ZnCd3Se4 (space group I-42m) (-1.6% uniaxial strain along [110]) was studied in PBE+D3(BJ), where its lowest optical phonon at the zone centre (negative if imaginary) equals 29.87 cm⁻¹.

Within PET-OMat-S (machine-learned potential), CoRuNi₂Ge₄ (space group Pm, no. 6) is found to have a lowest optical phonon at the zone centre (negative if imaginary) of 98.27 cm⁻¹.

SnSiO₄ (space group P6̄m2, no. 187) was studied in SevenNet-0+D3(BJ) (machine-learned potential), where its lowest optical phonon at the zone centre (negative if imaginary) equals -114.3 cm⁻¹.

Within DFT (LDA), Al₂NP (space group R3m, no. 160) (uniaxial strain ∥ [11̄00]: -0.5%) is found to have a lowest optical phonon at the zone centre (negative if imaginary) of 153.4 cm⁻¹.

Sr2HfPbO6 (space group P4/mmm) was studied in SevenNet-l3i5 (machine-learned potential), where its lowest optical phonon at the zone centre (negative if imaginary) equals -77.23 cm⁻¹.

CaAgAs (space group P6̄2m, no. 189) was studied in DFT-PBE, where its lowest optical phonon at the zone centre (negative if imaginary) equals 70.91 cm⁻¹.

ferroelectric LiTaO₃ (space group R3c, no. 161) (+2.4% (0001) biaxial strain, out-of-plane dimension fixed) was studied in DFT-PBE, where its lowest optical phonon at the zone centre (negative if imaginary) equals 126.9 cm⁻¹, its mean electronic relative permittivity equals 5.005, its long-wavelength refractive index (mean over directions) equals 2.237 and its birefringence (extraordinary less ordinary index) equals -0.013. As measured, unstrained LiTaO3 (R3c) has an electronic permittivity of 4.73 (single crystal, at 500 nm, in the basal plane, square of index near 500 nm, not long-wavelength limit), a refractive index of 2.176 (single crystal, n0) and a size of the birefringence of 0.006 (single crystal, at 589 nm).

InBNP (space group P3m1) was studied in PBE+D3(BJ), where its lowest optical phonon at the zone centre (negative if imaginary) equals 33.75 cm⁻¹.

Mn₃CoNi₄ (space group Cmmm, no. 65) was studied in MEAM (force field) (remark: doubtful: it relaxed to a cell whose proportions differ from the given one's by over 8%), where its lowest optical phonon at the zone centre (negative if imaginary) equals 132.0 cm⁻¹.

YSc₃GaN₅ (space group Cm, no. 8) was studied in PET-OMat-S (machine-learned potential), where its lowest optical phonon at the zone centre (negative if imaginary) equals 72.40 cm⁻¹.

Within DFT-PBE, Hf₂CN (space group P4/mmm, no. 123) (biaxial ε_∥ = -1.6%, (001) plane) is found to have a lowest optical phonon at the zone centre (negative if imaginary) of 157.1 cm⁻¹.

Within DFT-PBE, hexagonal-diamond Ge ([112̄0]–[0001] shear strain: +3.6%) is found to have a lowest optical phonon at the zone centre (negative if imaginary) of 51.82 cm⁻¹.

Within PET-MAD-S 1.6 (machine-learned potential), EuGe2-type BaSi₂ (-4.5% (0001) biaxial strain, out-of-plane dimension fixed) is found to have a lowest optical phonon at the zone centre (negative if imaginary) of 161.1 cm⁻¹.

R8 Si (biaxial ε_∥ = +2%, (0001) plane) was studied in DFT-r2SCAN, where its lowest optical phonon at the zone centre (negative if imaginary) equals 159.0 cm⁻¹.

SrCaRu₂O₆ (space group P4/mmm, no. 123) was studied in SevenNet-l3i5 (machine-learned potential), where its lowest optical phonon at the zone centre (negative if imaginary) equals -208.8 cm⁻¹.

GaSbAs₂ (space group R3m, no. 160) was studied in DFT-PBEsol, where its lowest optical phonon at the zone centre (negative if imaginary) equals 52.28 cm⁻¹.

Within DFT-PBE, GaAl₃N₄ (space group P3m1, no. 156) is found to have a lowest optical phonon at the zone centre (negative if imaginary) of 131.1 cm⁻¹ and a mean electronic relative permittivity of 4.840.

CsRb₃F₂Br₂ (space group I4/mmm, no. 139) was studied in DFT (LDA), where its lowest optical phonon at the zone centre (negative if imaginary) equals -89.67 cm⁻¹.

Within DFT-PBEsol, wurtzite BN ([11̄00]–[112̄0] shear strain: +2.25%) is found to have a lowest optical phonon at the zone centre (negative if imaginary) of 466.6 cm⁻¹.

Al₄As₃Sb (space group Pmm2, no. 25) was studied in LAK, where its lowest optical phonon at the zone centre (negative if imaginary) equals 77.15 cm⁻¹.

Within GFN1-xTB (tight binding), Ge₃Si (space group R3m, no. 160) (+2.4% (112̄0) biaxial strain, out-of-plane dimension fixed) is found to have a lowest optical phonon at the zone centre (negative if imaginary) of 62.70 cm⁻¹.

Ag₃Cu₃Sn₂ (space group Pm, no. 6) was studied in MACE-MPA-0 (machine-learned potential), where its lowest optical phonon at the zone centre (negative if imaginary) equals 45.50 cm⁻¹.

Ga2ScN3 (space group P63mc) (on the lattice of Ga2AlN3) was studied in DFT-PBE, where its lowest optical phonon at the zone centre (negative if imaginary) equals 36.88 cm⁻¹, its mean electronic relative permittivity equals 6.133, its long-wavelength refractive index (mean over directions) equals 2.476 and its birefringence (extraordinary less ordinary index) equals 0.000.

NaAs (space group P4/mmm) was studied in DFT-PBE, where its lowest optical phonon at the zone centre (negative if imaginary) equals 125.8 cm⁻¹.

WSiAs (space group P4/nmm, no. 129) was studied in PET-OMAD-S (machine-learned potential), where its lowest optical phonon at the zone centre (negative if imaginary) equals 106.0 cm⁻¹.

hcp Y (space group P6₃/mmc, no. 194) was studied in DFT-r2SCAN, where its lowest optical phonon at the zone centre (negative if imaginary) equals 86.55 cm⁻¹.

Within DFT-PBE, ZrTi₇N₄ (space group Amm2, no. 38) (uniaxial strain ∥ [001]: -1%) is found to have a lowest optical phonon at the zone centre (negative if imaginary) of 71.72 cm⁻¹.

zinc-blende SiC (+1.5% (001) biaxial strain, out-of-plane dimension fixed) was studied in DFT-PBEsol, where its lowest optical phonon at the zone centre (negative if imaginary) equals 759.0 cm⁻¹.

Within DFT (LDA), In₃P₂As (space group P3m1, no. 156) is found to have a lowest optical phonon at the zone centre (negative if imaginary) of 43.75 cm⁻¹.

Within SevenNet-l3i5 (machine-learned potential), MgZn₂S₂Se (space group P3m1, no. 156) is found to have a lowest optical phonon at the zone centre (negative if imaginary) of 52.59 cm⁻¹.

Within DFT-PBEsol, a sheet of In2SeS is found to have a lowest optical phonon at the zone centre (negative if imaginary) of 41.02 cm⁻¹.

Hf₃ZrO₈ (space group P4̄2m, no. 111) (+2% (001) biaxial strain, out-of-plane dimension fixed) was studied in DFT-PBEsol, where its lowest optical phonon at the zone centre (negative if imaginary) equals -25.64 cm⁻¹, its mean electronic relative permittivity equals 5.261, its long-wavelength refractive index (mean over directions) equals 2.294 and its birefringence (extraordinary less ordinary index) equals -0.155.